Compound; Space group; Case; Method; Remark; E_form [eV]
W2MoC3; No. 187; neutral antisite Mo on the W sublattice (MoW), 24-atom supercell, referenced to the pure elements; PBE; -; 0.01
ScBiFe2O6; No. 146; neutral Bi monovacancy (VBi), 40-atom supercell, referenced to the pure elements; PBE; -; 2.72
GaAl2N3; No. 156; neutral antisite Ga on the Al sublattice (GaAl) (site 1 of 2), 24-atom supercell, referenced to the pure elements; PBE; doubtful: it includes the strain energy of another functional's geometry; 1.90
ReAg2Cl6; No. 148; neutral Ag monovacancy (VAg), 36-atom supercell, referenced to the pure elements; r2SCAN+rVV10; doubtful: it includes the strain energy of another functional's geometry; 0.93
Si3Ge3N8; No. 6; neutral Si monovacancy (VSi) (site 1 of 3), 28-atom supercell, referenced to the pure elements; r2SCAN+D3(BJ); doubtful: it includes the strain energy of another functional's geometry; 11.96
In2Ga2As3Sb; No. 1; neutral As monovacancy (VAs) (site 3 of 3), 32-atom supercell, referenced to the pure elements; PBE; -; 2.01
Ga8Se7S; P1; neutral H interstitial, 32-atom cell, from the pure elements; PBE+D3; doubtful: it includes the strain energy of another functional's geometry; 1.57
Ge3Si2C; No. 156; neutral C monovacancy (VC), 24-atom supercell, referenced to the pure elements; PET-OMat-S (machine-learned potential); -; -1.50
CdHgTe2; No. 156; neutral antisite Te on the Cd sublattice (TeCd), 36-atom supercell, referenced to the pure elements; PBEsol; -; 2.10
In2GaAlP4; No. 82; neutral In monovacancy (VIn) (site 1 of 2), 32-atom supercell, referenced to the pure elements; LDA; doubtful: it includes the strain energy of another functional's geometry; 4.30
WMoS3Se; No. 156; neutral W monovacancy (VW) (site 1 of 2), 36-atom supercell, referenced to the pure elements; LDA; doubtful: it includes the strain energy of another functional's geometry; 6.58
NaFeAs; No. 129; neutral Fe monovacancy (VFe), 24-atom supercell, referenced to the pure elements; PBEsol; doubtful; 0.72
In2GaAs2Sb; No. 8; neutral Ga monovacancy (VGa), 30-atom supercell, referenced to the pure elements; PBE; doubtful; 2.60
WMoS4; No. 160; neutral W monovacancy (VW), 24-atom supercell, referenced to the pure elements; PBE; doubtful: it includes the strain energy of another functional's geometry; 6.16
Li2Co3NbO8; P63mc; neutral Nb-on-Co antisite, 28-atom cell, from the pure elements; PBE; doubtful; -3.66
B20 MnSi; -; neutral Mn monovacancy (VMn), 32-atom simulation cell, Mn-rich chemical potentials; r2SCAN; -; 1.85
Ga4AlP5; No. 8; neutral interstitial P (P_i), 30-atom supercell, referenced to the pure elements; PET-OMat-S (machine-learned potential); -; 3.08
SnC; No. 186; neutral C monovacancy (VC) (site 1 of 2), 32-atom simulation cell, Sn-rich chemical potentials; PBE; -; 1.99
WMoS2Se2; No. 156; neutral Mo monovacancy (VMo) (next to 3 S and 3 Se), 36-atom supercell, referenced to the pure elements; PBE+D3(BJ); -; 5.75
FeSi-type RuSi; P213; neutral Ru vacancy, 32-atom cell, Si-rich; PBEsol; -; 0.23
Ba2ZrSnO6; P4/mmm; neutral Ba vacancy, 30-atom cell, from the pure elements; SevenNet-0 (machine-learned potential); -; 8.01
In4NP2As; No. 160; neutral antisite P on the N sublattice (PN), 32-atom supercell, referenced to the pure elements; PW91; doubtful: it includes the strain energy of another functional's geometry; -1.20
TaNb2P3; Cm; neutral Ta vacancy (site 1 of 2), 36-atom cell, from the pure elements; PBEsol; doubtful; 4.43
Al3PAs2; C222; neutral Li interstitial, 24-atom cell, from the pure elements; r2SCAN; doubtful: it includes the strain energy of another functional's geometry; 0.46
Hf5ZrN6; No. 164; neutral Hf monovacancy (VHf) (site 1 of 3), 36-atom supercell, referenced to the pure elements; SevenNet-l3i5 (machine-learned potential); -; 2.18
HfNbCN; No. 160; neutral antisite C on the N sublattice (CN), 28-atom supercell, referenced to the pure elements; PET-OMat-S (machine-learned potential); -; 1.33
BiSbAs2O10; P-1; neutral Sb-on-As antisite, 28-atom cell, from the pure elements; LDA; doubtful: it includes the strain energy of another functional's geometry; 0.34
Ti4InAlC2; P-6m2; neutral In interstitial, 32-atom cell, from the pure elements; PBE; -; 2.04
Pb2SnTiO6; R3m; neutral Sn-on-Pb antisite (site 1 of 2), 30-atom cell, from the pure elements; SevenNet-l3i5 (machine-learned potential); -; 0.39
In2GaAsSb2; No. 6; neutral In monovacancy (VIn) (site 2 of 4), 24-atom supercell, referenced to the pure elements; PET-OMat-S+D3(BJ) (machine-learned potential); -; 2.14
TlCuZrN2; P-4m2; neutral Zr interstitial, 40-atom cell, from the pure elements; LDA; doubtful: it includes the strain energy of another functional's geometry; -3.34
In2Ga5As7; No. 1; neutral In monovacancy (VIn) (site 2 of 2), 28-atom supercell, referenced to the pure elements; LDA; doubtful: it includes the strain energy of another functional's geometry; 3.72